Relaxed structures from a DFT study of these cases:
- P on Si's site with added H near the interface of nitrided SiO2 on the polar faces of 4H-SiC
- P on Si's site near the interface of nitrided SiO2 on the polar faces of 4H-SiC

They can include metastable forms and reference structures, such as a clean host or a free molecule. Learned potentials proposed many of the starting structures, and made any amorphous part.

A periodic cell (C83H3N13O62PSi121, charge -1), relaxed in r2SCAN:
283
Lattice="11.0972 0 0 -0.4268 11.089 0 -0.4669 -0.38 26.8402" pbc="T T T"
C 7.987 0.7 0.546
C 2.027 2.06 0.714
C 3.29 7.287 0.698
C 0.211 7.948 0.689
C 10.131 2.941 0.798
C 6.342 6.518 0.76
N 5.008 1.379 0.924
C 1.217 5.058 0.863
N 8.376 8.787 0.888
N 5.406 9.565 0.863
N 2.451 10.247 0.94
N 10.545 10.971 0.901
N 7.094 3.607 0.969
N 4.195 4.285 0.974
N 9.253 5.822 1.006
Si 9.727 1.139 1.313
Si 5.028 7.855 1.284
Si 1.997 8.548 1.335
Si 10.048 9.287 1.3
Si 7.102 10.009 1.256
Si 1.58 0.324 1.365
Si 6.686 1.901 1.359
Si 3.759 2.587 1.367
Si 0.764 3.333 1.425
Si 8.777 4.13 1.438
Si 5.845 4.777 1.439
Si 2.944 5.515 1.43
Si 8.053 7.077 1.409
Si 4.142 10.758 1.367
Si -0.155 6.249 1.471
C 9.684 1.132 3.215
C 6.711 1.857 3.249
C 4.995 7.772 3.2
C 1.994 8.497 3.232
C 10.128 9.236 3.211
C 7.131 10.03 3.186
C 1.582 0.379 3.25
C 3.714 2.59 3.26
C 0.747 3.333 3.293
C 8.833 4.086 3.303
C 5.86 4.827 3.304
C 2.884 5.563 3.295
C -0.117 6.287 3.32
C 7.982 7.056 3.281
C 4.146 10.731 3.253
Si 8.843 10.484 3.849
Si 6.278 0.139 3.877
Si 3.291 0.868 3.888
Si 0.301 1.599 3.884
Si 8.41 2.351 3.887
Si 5.427 3.089 3.902
Si 2.458 3.827 3.913
Si 10.547 4.562 3.922
Si 7.561 5.328 3.923
Si 4.587 6.059 3.907
Si 1.593 6.785 3.904
Si 9.692 7.537 3.907
Si 6.704 8.295 3.861
Si 3.712 9.005 3.862
Si 0.722 9.74 3.872
C 6.28 0.133 5.782
C 3.293 0.869 5.787
C 0.304 1.604 5.777
C 8.418 2.345 5.787
C 5.435 3.089 5.794
C 2.451 3.83 5.798
C 10.552 4.566 5.802
C 7.561 5.319 5.806
C 4.583 6.058 5.795
C 1.591 6.784 5.796
C 9.693 7.534 5.798
C 6.699 8.277 5.77
C 3.715 8.998 5.773
C 0.731 9.732 5.772
C 8.84 10.476 5.757
Si 1.584 0.367 6.389
Si 9.697 1.105 6.396
Si 6.712 1.855 6.416
Si 3.73 2.596 6.414
Si 0.738 3.332 6.402
Si 8.838 4.08 6.408
Si 5.855 4.821 6.423
Si 2.88 5.558 6.416
Si -0.123 6.299 6.412
Si 7.983 7.046 6.42
Si 5 7.779 6.416
Si 2.01 8.507 6.413
Si 10.122 9.257 6.412
Si 7.133 9.992 6.403
Si 4.145 10.725 6.41
C 1.592 0.367 8.275
C 9.7 1.101 8.286
C 6.714 1.861 8.309
C 3.734 2.601 8.301
C 0.74 3.334 8.29
C 8.834 4.087 8.284
C 5.853 4.82 8.315
C 2.882 5.563 8.299
C -0.125 6.305 8.294
C 7.988 7.046 8.317
C 4.998 7.777 8.31
C 2.008 8.511 8.314
C 10.127 9.264 8.316
C 7.132 9.993 8.3
C 4.144 10.726 8.313
Si -0.097 -0.102 8.935
Si 7.993 0.624 8.937
Si 5.006 1.366 8.941
Si 2.031 2.08 8.885
Si 10.101 2.84 8.875
Si 7.137 3.593 8.94
Si 1.171 5.089 8.902
Si 9.274 5.805 8.939
Si 6.278 6.547 8.947
Si 8.418 8.775 8.943
Si 5.425 9.494 8.949
Si 2.431 10.231 8.937
Si 4.148 4.328 8.954
Si 3.293 7.284 8.958
Si 0.299 8.02 8.954
C 10.097 2.844 10.727
C 8.012 0.628 10.832
C 5.01 1.37 10.832
C 2.038 2.035 10.771
C 7.145 3.602 10.835
C 1.175 5.097 10.769
C 9.28 5.804 10.842
C 6.282 6.552 10.846
C 8.429 8.796 10.839
C 5.412 9.492 10.85
C -0.027 -0.071 10.877
C 4.145 4.326 10.862
C 3.286 7.283 10.863
C 0.289 8.02 10.861
C 2.4 10.249 10.865
Si 0.728 3.335 11.189
Si 6.721 1.875 11.448
Si 8.003 7.054 11.447
P 1.66 0.411 11.519
Si 9.719 1.166 11.462
Si 3.717 2.586 11.486
Si 8.872 4.065 11.457
Si 5.87 4.822 11.485
Si 2.847 5.547 11.505
Si -0.111 6.274 11.505
Si 4.988 7.758 11.5
Si 1.983 8.488 11.499
Si 10.14 9.275 11.496
Si 7.124 10.006 11.462
Si 4.145 10.744 11.476
C 0.735 3.308 12.916
C 9.717 1.174 13.344
C 6.682 1.881 13.318
C 8.001 7.06 13.313
C 1.594 0.417 13.435
C 3.692 2.615 13.38
C 8.905 4.052 13.377
C 5.908 4.829 13.403
C 2.828 5.504 13.435
C 4.973 7.719 13.421
C 1.968 8.488 13.384
C 10.114 9.312 13.398
C 7.116 10.009 13.35
C 4.144 10.704 13.357
C -0.123 6.249 13.454
Si 8.404 2.358 13.925
Si 2.22 3.736 13.923
Si -0.37 4.38 13.928
Si 7.665 5.332 13.936
Si 3.691 8.979 13.934
Si 6.256 0.156 13.952
Si 3.349 0.891 13.969
Si 0.344 1.808 13.964
Si 5.423 3.126 13.996
Si 9.682 7.58 13.96
Si 6.701 8.265 13.98
Si 8.811 10.559 13.964
Si 4.554 5.962 14.061
Si 1.57 6.728 14.087
Si 0.71 9.747 14.077
C 0.757 3.299 15.235
H 6.712 8.257 15.462
O 3.615 0.958 15.613
O 8.375 2.191 15.572
O 7.945 5.463 15.556
O 3.501 8.932 15.562
O 8.532 10.734 15.599
N 6.286 0.405 15.699
O 4.56 5.688 15.709
N 9.517 7.781 15.679
N 5.365 3.098 15.762
N 0.755 9.437 15.829
N 1.633 6.795 15.875
Si 7.907 0.758 16.199
Si 5.031 1.456 16.285
H 0.748 3.279 16.325
Si 2.146 8.434 16.3
Si 8.983 6.333 16.443
Si 5.008 4.494 16.736
O 10.347 5.455 16.741
Si -0.609 8.786 16.703
Si 0.611 6.264 17.188
O 6.12 5.167 17.726
O 0.04 7.698 17.737
O 7.902 0.875 17.781
O 3.913 3.935 17.842
O 8.209 6.796 17.759
O 2.605 8.423 17.832
O 9.771 9.702 17.832
O 4.871 1.503 17.906
Si 6.865 6.353 18.527
O 1.163 5.664 18.618
O 5.934 7.672 18.704
Si 3.985 2.588 18.753
O 0.26 0.671 18.851
O 2.497 2.004 18.98
Si 10.002 10.476 19.225
Si 7.611 0.382 19.28
O 6.013 10.342 19.33
Si 2.46 8.863 19.363
O 2.055 10.429 19.364
Si 1.709 0.75 19.577
O 8.986 -0.259 19.791
Si 5.522 8.839 19.751
O 7.432 5.816 19.937
Si 0.679 6.383 20.029
O 3.933 8.792 20.015
O 7.407 1.73 20.145
O 10.137 6.22 20.118
O 1.425 7.846 20.101
O 4.625 2.794 20.216
O -0.385 9.814 20.566
Si 8.8 5.522 20.752
O 8.92 3.893 20.863
O 6.22 8.449 21.149
O 1.417 0.864 21.182
Si 7.913 2.709 21.344
O 1.186 5.657 21.392
Si 5.122 2.611 21.74
Si 0.204 10.673 21.836
O 6.54 3.385 21.903
O 5.439 1.071 22.155
O 8.569 6.136 22.22
O 7.593 10.424 22.162
O 8.647 1.836 22.499
Si 6.603 9.205 22.51
O 3.975 3.116 22.744
O 10.519 0.046 22.778
O 1.258 9.902 22.798
Si 8.963 0.328 23.008
Si 1.287 5.785 22.998
O 5.309 9.81 23.258
O 2.338 6.927 23.441
Si 5.28 0.24 23.538
O 1.83 4.375 23.542
Si 7.728 6.605 23.496
O 7.337 8.159 23.452
O 6.396 5.699 23.664
O -0.106 6.126 23.73
O 3.715 0.228 23.859
Si 3.18 3.659 24.035
Si 2.035 10.358 24.157
O 8.613 0.006 24.57
O 4.587 7.313 24.672
O 6.139 0.872 24.776
O 4.2 4.675 24.771
Si 5.295 5.859 24.829
O 8.634 6.53 24.81
Si 2.992 7.523 24.788
O 2.58 9.061 24.923
O 1.503 0.131 25.119
O 2.642 2.53 25.058
Si 10.125 6.047 25.1
O -0.058 2.151 25.199
O 8.272 2.364 25.344
Si 7.599 0.864 25.523
O 9.983 4.463 25.451
Si 1.418 1.651 25.684
Si 9.736 2.906 25.826
O 2.532 6.701 26.115
O -0.287 7.145 26.114
O 6.126 5.87 26.204
H 0.796 4.685 26.614

A periodic cell (C83H3N13O62PSi121, charge -1), relaxed in r2SCAN:
283
Lattice="11.0972 0 0 -0.4268 11.089 0 -0.4669 -0.38 26.8402" pbc="T T T"
C 7.988 0.705 0.544
C 2.029 2.063 0.712
C 3.289 7.293 0.697
C 0.211 7.953 0.688
C 10.131 2.944 0.796
C 6.342 6.521 0.757
N 5.008 1.382 0.921
C 1.217 5.063 0.862
N 8.378 8.791 0.886
N 5.409 9.57 0.865
N 2.453 10.254 0.939
N 10.546 10.975 0.895
N 7.097 3.613 0.967
N 4.196 4.29 0.97
N 9.253 5.83 1.003
Si 9.732 1.139 1.312
Si 5.03 7.858 1.288
Si 1.997 8.556 1.337
Si 10.049 9.294 1.301
Si 7.106 10.011 1.26
Si 1.58 0.328 1.365
Si 6.683 1.907 1.353
Si 3.761 2.594 1.365
Si 0.766 3.337 1.427
Si 8.778 4.141 1.433
Si 5.844 4.782 1.438
Si 2.946 5.52 1.43
Si 8.052 7.081 1.408
Si 4.142 10.762 1.365
Si -0.155 6.256 1.47
C 1.581 0.383 3.248
C 9.687 1.138 3.212
C 6.714 1.861 3.239
C 4.997 7.778 3.2
C 1.996 8.502 3.229
C 10.129 9.244 3.21
C 7.133 10.033 3.185
C 4.146 10.738 3.248
C 3.717 2.596 3.256
C 0.749 3.339 3.289
C 8.834 4.093 3.295
C 5.859 4.834 3.3
C 2.885 5.569 3.293
C -0.116 6.294 3.316
C 7.984 7.062 3.279
Si 6.281 0.145 3.881
Si 3.291 0.874 3.895
Si 0.304 1.609 3.888
Si 8.411 2.358 3.892
Si 5.432 3.095 3.9
Si 2.457 3.834 3.916
Si 10.55 4.567 3.923
Si 7.56 5.334 3.926
Si 4.586 6.067 3.911
Si 1.595 6.792 3.914
Si 9.694 7.545 3.911
Si 6.703 8.302 3.866
Si 3.713 9.011 3.869
Si 0.726 9.744 3.88
Si 8.841 10.492 3.851
C 6.282 0.143 5.778
C 3.296 0.878 5.782
C 0.304 1.612 5.773
C 8.417 2.357 5.78
C 5.441 3.099 5.781
C 2.452 3.839 5.793
C 10.551 4.576 5.794
C 7.562 5.331 5.802
C 4.583 6.067 5.794
C 1.592 6.796 5.799
C 9.692 7.544 5.794
C 6.698 8.287 5.771
C 3.715 9.008 5.772
C 0.731 9.742 5.772
C 8.84 10.485 5.754
Si 1.587 0.378 6.405
Si 9.695 1.116 6.396
Si 6.712 1.865 6.418
Si 3.736 2.606 6.411
Si 0.737 3.342 6.41
Si 8.838 4.09 6.41
Si 5.856 4.828 6.426
Si 2.878 5.566 6.424
Si -0.125 6.307 6.415
Si 7.983 7.056 6.425
Si 4.997 7.788 6.424
Si 2.011 8.519 6.431
Si 10.123 9.265 6.42
Si 7.133 10.003 6.412
Si 4.146 10.734 6.413
C 1.594 0.382 8.277
C 9.696 1.111 8.27
C 6.714 1.867 8.304
C 3.749 2.609 8.27
C 0.733 3.346 8.272
C 8.832 4.095 8.279
C 5.853 4.828 8.31
C 2.88 5.566 8.298
C -0.13 6.314 8.284
C 7.986 7.053 8.313
C 4.994 7.782 8.312
C 2.01 8.522 8.325
C 10.126 9.273 8.311
C 7.132 9.999 8.303
C 4.146 10.732 8.303
Si -0.097 -0.086 8.935
Si 7.995 0.634 8.937
Si 4.999 1.374 8.938
Si 2.047 2.107 8.913
Si 10.104 2.845 8.871
Si 7.136 3.599 8.938
Si 1.164 5.094 8.902
Si 9.272 5.811 8.937
Si 5.422 9.501 8.95
Si 2.431 10.258 8.95
Si 4.146 4.326 8.957
Si 6.276 6.552 8.951
Si 3.287 7.283 8.973
Si 0.294 8.024 8.96
Si 8.42 8.779 8.957
C 2.07 2.146 10.702
C 10.096 2.848 10.719
C -0.125 -0.093 10.837
C 8.002 0.636 10.834
C 4.999 1.373 10.831
C 7.144 3.602 10.832
C 1.158 5.117 10.76
C 9.27 5.805 10.838
C 6.279 6.552 10.844
C 8.422 8.779 10.845
C 5.41 9.491 10.85
C 4.164 4.334 10.863
C 3.274 7.271 10.873
C 0.273 8.002 10.853
C 2.447 10.216 10.855
Si 0.773 3.313 11.145
Si 9.723 1.165 11.443
Si 6.702 1.877 11.44
Si 3.665 2.591 11.438
Si 8.873 4.068 11.438
Si 7.993 7.055 11.443
Si 5.866 4.827 11.479
Si 2.847 5.538 11.487
Si -0.119 6.276 11.489
Si 4.977 7.753 11.495
Si 1.949 8.507 11.526
Si 10.163 9.28 11.522
Si 7.128 9.997 11.457
Si 4.144 10.745 11.465
P 1.458 -0.149 11.751
C 0.735 3.329 12.876
C 9.728 1.169 13.345
C 6.684 1.882 13.313
C 7.992 7.049 13.313
C 7.102 10.01 13.348
C 3.687 2.606 13.367
C 8.901 4.049 13.361
C 5.905 4.829 13.398
C 2.829 5.489 13.434
C 4.971 7.72 13.423
C 1.985 8.443 13.407
C 10.07 9.294 13.424
C 4.126 10.709 13.358
C -0.13 6.252 13.454
C 1.58 0.417 13.564
Si 6.249 0.158 13.946
Si 0.357 1.852 13.902
Si 8.407 2.359 13.928
Si 2.215 3.726 13.888
Si -0.371 4.383 13.9
Si 7.659 5.324 13.931
Si 3.684 8.97 13.947
Si 3.335 0.898 14.008
Si 5.415 3.125 13.981
Si 9.664 7.571 13.975
Si 6.698 8.261 13.976
Si 0.707 9.707 14.017
Si 8.796 10.546 13.958
Si 4.551 5.96 14.055
Si 1.575 6.71 14.098
C 0.733 3.306 15.202
H 6.713 8.258 15.459
O 3.632 0.967 15.641
O 8.381 2.197 15.573
O 7.948 5.436 15.553
O 3.495 8.942 15.577
O 8.544 10.742 15.597
N 6.294 0.41 15.696
O 4.561 5.687 15.705
N 9.502 7.749 15.694
N 5.37 3.103 15.754
N 0.73 9.398 15.82
N 1.639 6.773 15.885
Si 7.914 0.759 16.195
Si 5.051 1.465 16.293
H 0.714 3.28 16.292
Si 2.127 8.432 16.292
Si 8.989 6.296 16.446
Si 5.007 4.493 16.729
O 10.357 5.42 16.732
Si -0.613 8.754 16.705
Si 0.613 6.241 17.19
O 6.114 5.156 17.733
O 0.024 7.663 17.749
O 7.908 0.875 17.779
O 3.906 3.931 17.832
O 8.228 6.742 17.776
O 2.583 8.42 17.829
O 9.757 9.668 17.838
O 4.903 1.517 17.916
Si 6.871 6.333 18.532
O 1.163 5.643 18.625
Si 3.992 2.59 18.749
O 5.959 7.667 18.696
O 0.283 0.638 18.825
O 2.511 1.988 18.976
Si 10.007 10.459 19.214
Si 7.619 0.382 19.276
O 6.029 10.334 19.332
Si 2.466 8.848 19.361
O 2.079 10.419 19.397
Si 1.72 0.735 19.571
Si 5.534 8.829 19.741
O 9.004 -0.239 19.793
O 7.421 5.805 19.954
Si 0.678 6.375 20.026
O 3.946 8.767 20
O 7.403 1.727 20.147
O 10.136 6.215 20.126
O 1.431 7.834 20.108
O 4.622 2.81 20.218
O -0.385 9.803 20.563
Si 8.799 5.518 20.755
O 8.923 3.888 20.869
O 6.223 8.441 21.147
O 1.402 0.867 21.172
Si 7.914 2.705 21.344
O 1.184 5.649 21.394
Si 5.122 2.616 21.737
Si 0.202 10.67 21.826
O 6.543 3.381 21.909
O 5.431 1.072 22.151
O 8.573 6.131 22.226
O 7.59 10.422 22.159
O 8.648 1.832 22.501
Si 6.601 9.202 22.503
O 3.979 3.121 22.749
O 10.52 0.035 22.778
O 1.26 9.907 22.793
Si 8.965 0.323 23.002
Si 1.287 5.783 22.995
O 5.306 9.809 23.251
O 2.341 6.924 23.441
Si 5.278 0.239 23.531
Si 7.728 6.608 23.495
O 7.334 8.161 23.454
O 1.828 4.375 23.551
O 6.396 5.702 23.666
O -0.103 6.129 23.734
O 3.716 0.228 23.865
Si 3.182 3.663 24.036
Si 2.032 10.36 24.152
O 8.615 0.005 24.569
O 4.587 7.319 24.677
O 6.139 0.871 24.771
O 4.198 4.681 24.776
Si 5.294 5.864 24.827
O 8.633 6.536 24.813
Si 2.99 7.526 24.786
O 2.571 9.061 24.923
O 1.502 0.134 25.118
O 2.648 2.532 25.062
Si 10.124 6.052 25.098
O -0.053 2.161 25.204
O 8.272 2.364 25.342
Si 7.599 0.864 25.514
O 9.979 4.468 25.455
Si 1.423 1.654 25.681
Si 9.734 2.911 25.821
O 2.533 6.706 26.117
O -0.287 7.149 26.116
O 6.127 5.874 26.204
H 0.796 4.691 26.612

A periodic cell (C83H3N13O62PSi121, charge +1), relaxed in HSE06:
283
Lattice="11.0972 0 0 -0.4268 11.089 0 -0.4669 -0.38 26.8402" pbc="T T T"
C 7.991 0.698 0.563
C 2.033 2.059 0.731
C 3.289 7.289 0.705
C 0.206 7.941 0.695
C 10.132 2.937 0.821
C 6.339 6.514 0.766
C 1.216 5.057 0.887
N 8.375 8.784 0.914
N 5.408 9.564 0.895
N 10.546 10.967 0.923
N 5.009 1.375 0.953
N 7.098 3.605 1
N 4.196 4.282 1.001
N 9.249 5.82 1.036
N 2.453 10.247 0.967
Si 9.732 1.131 1.325
Si 5.028 7.851 1.3
Si 1.993 8.547 1.346
Si 10.048 9.284 1.311
Si 7.106 10.006 1.273
Si 1.58 0.322 1.374
Si 6.685 1.899 1.369
Si 3.762 2.587 1.381
Si 0.768 3.329 1.441
Si 2.948 5.515 1.442
Si 8.048 7.073 1.42
Si 4.141 10.755 1.383
Si 8.778 4.132 1.452
Si 5.845 4.775 1.455
Si -0.159 6.246 1.484
C 9.685 1.13 3.231
C 4.994 7.771 3.216
C 1.993 8.494 3.245
C 10.127 9.235 3.226
C 7.13 10.027 3.204
C 1.58 0.376 3.267
C 6.712 1.853 3.263
C 3.715 2.589 3.279
C 0.749 3.331 3.31
C 8.834 4.084 3.321
C 5.858 4.825 3.322
C 2.884 5.562 3.312
C -0.119 6.285 3.337
C 7.979 7.054 3.297
C 4.144 10.73 3.27
Si 6.278 0.137 3.889
Si 3.289 0.867 3.9
Si 0.301 1.602 3.892
Si 8.409 2.349 3.901
Si 5.428 3.087 3.91
Si 2.456 3.827 3.923
Si 10.55 4.557 3.933
Si 7.559 5.326 3.933
Si 4.585 6.061 3.915
Si 1.592 6.785 3.917
Si 9.69 7.536 3.915
Si 6.7 8.296 3.87
Si 3.71 9.002 3.872
Si 0.723 9.735 3.879
Si 8.84 10.483 3.854
C 6.276 0.135 5.794
C 3.292 0.871 5.798
C 0.301 1.605 5.788
C 8.414 2.347 5.797
C 5.433 3.09 5.803
C 2.449 3.832 5.81
C 10.552 4.565 5.816
C 7.559 5.322 5.815
C 4.582 6.061 5.804
C 1.589 6.789 5.81
C 9.689 7.535 5.805
C 6.696 8.28 5.78
C 3.712 9.001 5.784
C 0.728 9.733 5.781
C 8.837 10.477 5.765
Si 1.582 0.367 6.385
Si 9.691 1.105 6.393
Si 6.709 1.856 6.418
Si 3.728 2.598 6.413
Si 0.739 3.331 6.41
Si 8.834 4.081 6.408
Si 5.853 4.822 6.423
Si 2.879 5.562 6.415
Si -0.127 6.302 6.41
Si 7.979 7.048 6.42
Si 4.996 7.781 6.417
Si 2.009 8.511 6.421
Si 10.118 9.256 6.41
Si 7.129 9.995 6.406
Si 4.142 10.726 6.411
C 1.585 0.362 8.273
C 9.694 1.1 8.282
C 6.709 1.86 8.312
C 3.73 2.6 8.304
C 0.74 3.331 8.304
C 8.829 4.087 8.284
C 5.848 4.819 8.315
C 2.88 5.563 8.297
C -0.131 6.306 8.291
C 7.983 7.044 8.317
C 4.994 7.776 8.312
C 2.006 8.512 8.33
C 10.122 9.26 8.315
C 7.127 9.993 8.305
C 4.138 10.726 8.318
Si -0.107 -0.106 8.915
Si 7.989 0.625 8.93
Si 5.003 1.365 8.935
Si 2.033 2.067 8.873
Si 10.091 2.837 8.862
Si 7.132 3.592 8.934
Si 4.145 4.329 8.945
Si 1.167 5.096 8.885
Si 9.269 5.803 8.931
Si 6.273 6.545 8.942
Si 0.292 8.016 8.948
Si 8.411 8.771 8.935
Si 5.42 9.492 8.941
Si 2.426 10.239 8.932
Si 3.291 7.279 8.952
C 10.083 2.834 10.713
C 1.171 5.098 10.746
C 8.004 0.628 10.83
C 5.001 1.367 10.832
C 2.034 2.006 10.768
C 7.139 3.598 10.829
C 9.273 5.8 10.834
C 6.274 6.546 10.839
C 8.419 8.79 10.83
C 5.402 9.486 10.843
C -0.048 -0.083 10.857
C 4.138 4.325 10.855
C 3.277 7.281 10.86
C 0.278 8.011 10.859
C 2.383 10.269 10.879
Si 0.72 3.335 11.14
Si 9.711 1.156 11.444
Si 6.712 1.876 11.44
Si 8.863 4.067 11.439
Si 7.992 7.048 11.434
P 1.594 0.39 11.482
Si 3.722 2.597 11.467
Si 5.866 4.821 11.48
Si 2.843 5.543 11.493
Si -0.121 6.266 11.491
Si 4.986 7.751 11.495
Si 1.973 8.484 11.49
Si 10.122 9.266 11.481
Si 7.116 10.001 11.454
Si 4.151 10.738 11.463
C 0.737 3.333 12.86
C 9.729 1.169 13.334
C 6.686 1.884 13.305
C 8 7.06 13.294
C 7.106 10.009 13.335
C 4.139 10.71 13.34
C 1.596 0.415 13.391
C 3.692 2.615 13.361
C 8.906 4.048 13.355
C 5.908 4.832 13.392
C 2.825 5.501 13.427
C -0.126 6.25 13.442
C 4.968 7.72 13.413
C 1.969 8.481 13.362
C 10.108 9.313 13.377
Si 6.257 0.164 13.944
Si 0.349 1.849 13.872
Si 8.404 2.359 13.928
Si 2.215 3.735 13.879
Si -0.373 4.382 13.896
Si 7.669 5.334 13.923
Si 3.686 8.98 13.925
Si 8.794 10.553 13.946
Si 3.353 0.894 13.977
Si 5.428 3.13 13.993
Si 9.675 7.58 13.957
Si 6.7 8.262 13.969
Si 0.714 9.722 14.045
Si 4.554 5.959 14.059
Si 1.568 6.73 14.089
C 0.746 3.279 15.173
H 6.713 8.26 15.447
O 7.971 5.463 15.529
O 3.482 8.955 15.54
O 3.618 0.967 15.599
O 8.383 2.188 15.56
O 8.535 10.743 15.572
N 6.285 0.417 15.679
N 5.36 3.103 15.747
O 4.547 5.67 15.692
N 9.505 7.793 15.661
N 0.736 9.45 15.784
N 1.636 6.814 15.857
Si 7.906 0.757 16.194
Si 5.034 1.465 16.284
H 0.731 3.239 16.26
Si 2.129 8.457 16.285
Si 8.996 6.334 16.43
Si 5.015 4.497 16.74
O 10.373 5.463 16.678
Si -0.62 8.799 16.685
Si 0.615 6.277 17.179
O 6.135 5.182 17.697
O 8.227 6.78 17.744
O 0.036 7.708 17.7
O 7.894 0.87 17.766
O 3.931 3.933 17.842
O 2.575 8.47 17.808
O 9.791 9.723 17.811
O 4.871 1.51 17.892
Si 6.884 6.351 18.525
O 1.156 5.677 18.602
O 5.966 7.672 18.696
O 0.278 0.675 18.832
Si 3.99 2.587 18.76
O 2.503 2.004 18.964
Si 10.018 10.488 19.218
Si 7.615 0.376 19.273
O 6.023 10.336 19.31
Si 2.46 8.874 19.356
O 2.07 10.44 19.385
Si 1.715 0.758 19.58
Si 5.532 8.837 19.739
O 8.995 -0.261 19.763
O 7.452 5.803 19.923
Si 0.683 6.385 20.03
O 3.941 8.774 19.971
O 7.416 1.721 20.135
O 10.146 6.207 20.117
O 1.422 7.85 20.072
O 4.624 2.776 20.22
O -0.375 9.837 20.56
Si 8.811 5.505 20.751
O 8.928 3.878 20.85
O 6.209 8.462 21.146
O 1.412 0.887 21.176
Si 7.917 2.701 21.335
O 1.197 5.679 21.396
Si 5.13 2.608 21.745
Si 0.208 10.696 21.835
O 6.546 3.383 21.883
O 5.447 1.074 22.176
O 8.571 6.108 22.219
O 7.616 10.413 22.157
O 8.637 1.832 22.498
Si 6.615 9.205 22.504
O 10.525 0.063 22.777
O 3.994 3.118 22.754
O 1.261 9.931 22.8
Si 8.968 0.329 23.003
Si 1.298 5.78 23.002
O 5.338 9.816 23.271
O 7.349 8.148 23.431
O 1.844 4.366 23.525
Si 7.737 6.597 23.491
O 2.345 6.916 23.463
Si 5.291 0.237 23.551
O 6.404 5.702 23.688
O -0.087 6.109 23.754
O 3.732 0.214 23.882
Si 3.191 3.663 24.033
Si 2.037 10.363 24.162
O 8.615 0.013 24.569
O 4.587 7.317 24.699
O 6.141 0.868 24.799
O 4.198 4.683 24.78
Si 5.294 5.864 24.838
O 8.646 6.533 24.805
Si 2.992 7.526 24.8
O 2.558 9.056 24.931
O 1.518 0.141 25.136
O 2.649 2.546 25.073
Si 10.129 6.047 25.108
O -0.046 2.168 25.235
O 8.28 2.361 25.372
Si 7.605 0.863 25.521
O 9.98 4.471 25.495
Si 1.433 1.66 25.689
Si 9.739 2.911 25.841
O 2.542 6.718 26.144
O -0.296 7.135 26.146
O 6.107 5.867 26.229
H 0.788 4.683 26.638
